Simulation summary

* surface-fluorinated α-Al2O3(0001), 15.3 F nm⁻², ligand transfer F* + TiCl4 → Cl* + TiFCl3, which hands Cl to a top Al atom (originally bonded to 3 O and 3 F; already with 2 Cl in place of as many F), cell area 1.37 nm²: rev-vdW-DF2//r2SCAN+rVV10 (remark: not checked against measurements; a state may be metastable) ΔE (separated reactants → separated products, most stable surface structure found) 1.15 eV
* reaction Cu(cyclo[CCHCHCHCH])(P(CH3)3)* → Cu(P(CH3)3)* + cyclo[CCHCHCHCH]* on Al/Cu-terminated θ-CuAl2(101): r2SCAN+rVV10//rev-vdW-DF2 (remark: this method puts whole depositions too far uphill) reaction energy relative to isolated adsorbed species, without coadsorbate interactions -0.59 eV
* conversion of adsorbed Al(C2H5)3F and adsorbed RuF4 into adsorbed Al(C2H5)2F and adsorbed Ru(C2H5)F4 on Al/Ru-terminated RuAl(110): optB88-vdW//rev-vdW-DF2 (remark: this method puts whole depositions too far uphill; a bond is so stretched that an adsorbate may be little more than its pieces) reaction energy relative to isolated adsorbed species, without coadsorbate interactions -0.31 eV
* clean 4H-SiC(11-20), etch step SF6(g) → 4 F (each on 1 Si) + SF2 (on 1 C) (SF6 breaking its S-F bond), cell area 1.07 nm²: rev-vdW-DF2//r2SCAN+rVV10 (remark: not checked against measurements; its electronic state is in doubt) reaction energy referenced to the separated reactants -9.77 eV
* step from cyclo[C(O)CHCH2CHCHCHCHCH]* and O* (initial state) to cyclo[C(O)CCH2CHCHCHCHCH]* and OH* (final state) on the Rh(100) facet: rev-vdW-DF2 (remark: not checked against measurements) reaction energy relative to isolated adsorbed species, without coadsorbate interactions 0.46 eV
* the reaction Al(CH2CHCH2)(CH3)2* → Al(CH2CHCH2)(CH3)* + CH3* on Al-terminated Ni2Al3(10-11): r2SCAN+rVV10//rev-vdW-DF2 (remark: this method puts whole depositions too far uphill) reaction energy relative to isolated adsorbed species, without coadsorbate interactions -0.35 eV
* vitreous Ta3N5, reaction Ta-N + HBr → Ta-Br + H-N of one molecule with one Ta-N bond, one site chosen for a low-lying TS, d(Ta–N) = 1.93 Å, ∠Ta–N–Ta = 145°, 6 N on the attacked Ta, 2 Ta on the leaving N: r2SCAN+rVV10 (remark: this method missed its lab check on reaction energies; a learned potential made the glass; other bonds change too; the search is unsure in glasses with a metal; the molecule falls apart with no barrier; the attacked bond doesn't fully break) ΔE_rxn (vs. free molecule + empty glass, negative = favourable) 0.03 eV
* vitreous Zr2Al2O7, reaction Al-O + H2 → Al-H + H-O of one molecule with one Al-O bond, one scissile bond (1.81 Å, chosen for a low TS), attacked Al center bound to 5 O, leaving-group O to 1 Al and 2 Zr at 101° and 125° to the scissile bond: r2SCAN+rVV10 (remark: this method missed its lab check on reaction energies; a learned potential made the glass; other bonds change too; the search is unsure in glasses with a metal; the attacked bond doesn't fully break) ΔE_rxn (vs. free molecule + empty glass, negative = favourable) 0.97 eV
* decomposition of surface-bound CFO to surface-bound CF and O on Ru(0001) already carrying 9.8 O adatoms per nm², A = 1.02 nm²: optB88-vdW//rev-vdW-DF2 (remark: not checked against measurements) reaction energy relative to isolated adsorbed species, without coadsorbate interactions 0.14 eV
* reaction H2O* + O* → 2 OH* on Al/Co-terminated CoAl(110) precovered with 13.2 O per nm², A = 0.91 nm²: RPBE//rev-vdW-DF2 (remark: not checked against measurements; the surface itself rearranges; the layer rearranges into a higher form than its reference, and a lower one may exist; an adsorbed state may be short-lived; may include a further rebuilding of the surface) reaction energy relative to isolated adsorbed species, without coadsorbate interactions -2.66 eV
* bare TiN(100), etch step *NH2 + *NH → *N + NH3(g) (NH3 forming from NH2 and a neighbouring NH; once the site has reacted with 3 HBr), 1.16 nm² cell: rev-vdW-DF2//r2SCAN+rVV10 (remark: not checked against measurements; other bonds change too; the initial surface may have a lower form; the reference surface relaxed to a lower form) reaction energy to separated products at the most favorable site found -0.08 eV
* the reaction CH3C* → CH3* + C* on Al-terminated D023-ZrAl3(110): r2SCAN+rVV10//rev-vdW-DF2 (remark: not checked against measurements) reaction energy relative to isolated adsorbed species, without coadsorbate interactions 0.35 eV